Computed values

Task: estimate the DFT-PBE result for the point defect Br_S (site 1 of 3) in In2S2Se (C2) (12.5% Br doping).
Answer: unit-cell edge length a 11.91 Å, b lattice parameter 6.843 Å, c-axis lattice parameter 7.219 Å, average distance from the impurity site to the 4 nearest atoms 3.018 Å and change in cell volume per atom 4.255 %

Task: estimate the DFT-PBEsol result for the point defect V_Ga^0 (site 2 of 4) in AlGa2N2P (P3m1) (36-atom host supercell).
Answer: mean outward displacement of first-shell atoms from the defect site 0.205 Å and displacement d_max of the most displaced host atom 0.296 Å

Task: estimate the DFT (LDA) result for the (11-20) surface of GaAlN2 (R-3m) (7.3 Å film) (remark: doubtful: it includes the strain energy of another functional's geometry).
Answer: E_surf 2.77 J m-2

Q: What does DFT-PBEsol give for the point defect P_S in ordered Ta2Se0.5S0.5 (P4mm) (site fraction 1/4)?
A: The D(E) averaged from about 0.4 eV below to about 0.4 eV above E_F is 0.480 states/eV per atom.

Q: What does DFT-r2SCAN give for tantalum niobium antimonide (TaNb2Sb) (Ama2)?
A: The volume per atom is 18.4 Å³ per atom.

Q: What does DFT-PBE give for the (100) surface of WTiO4 (Cmmm) (6.7 Å film)?
A: The E_surf is 0.63 J m-2.

Task: estimate the DFT-PBE result for the point defect P_O in hexagonal lithium peroxide (site fraction 1/16).
Answer: unit-cell edge length a 3.233 Å, c-axis lattice parameter 7.900 Å, mean distance between the dopant and the closest atom 1.686 Å and change in cell volume per atom 7.754 %

Q: What does PET-OMAD-S (machine-learned potential) give for ordered Sn0.25Ge0.75 (C2/m)?
A: The volume per atom is 25.7 Å³ per atom.

Q: What does GFN1-xTB (tight binding) give for the point defect Bi_Se in MoNbS3Se (P3m1) (site fraction 1/4)?
A: The D(E) averaged from about 0.4 eV below to about 0.4 eV above E_F is 0.545 states/eV per atom.

Task: estimate the SevenNet-l3i5 (machine-learned potential) result for rhenium cobalt phosphide (ReCoP) (Pnma).
Answer: volume per atom 12.0 Å³ per atom

Q: What does DFT (LDA) give for the (100) facet of ordered Hg0.5Zn0.5F2 (Cmmm) (3.5 Å thick film)?
A: The E_surf is 0.56 J m-2.

Task: estimate the DFT-PBEsol result for FeCo6 intermetallic (R-3m).
Answer: formation energy 0.04 eV per atom